Within r2SCAN on HSE06 geometries, interstitial H adjacent to a Ti dopant on a Hf site in HfO2 [Pca2_1] (charge -3, spin 1, about C1 symmetry, nucleus: Hf with 7 O at 2.06 to 2.23 Å, 3.37 Å from the atom with the most spin) (remark: the electron may be partly the host's own) is found to have a ∫(ρ↑ − ρ↓) dV over the atom's Voronoi cell of 0.014 electrons.
A vanadium dopant on a Si site adjacent to a F dopant on a C site in 4H-SiC (4H polytype, charge -1, spin 3/2, on the hexagonal site of Si and the quasi-cubic site of C, about Cs symmetry, nucleus: C with 4 Si at 1.88 to 1.93 Å, 3.45 Å from the atom with the most spin, mean of 2 alike) was studied in r2SCAN on HSE06 geometries, where its ∫(ρ↑ − ρ↓) dV over the atom's Voronoi cell equals 0.046 electrons.